Calculations on RbAg4Sb2 (R-3m) (no spin) with DFT-r2SCAN yield a density of 6.87 g/cm3, an atomisation energy per atom of 2.65 eV atom⁻¹ and a total density of states (TDOS) at E<sub>F</sub> of 0.26 per eV per atom.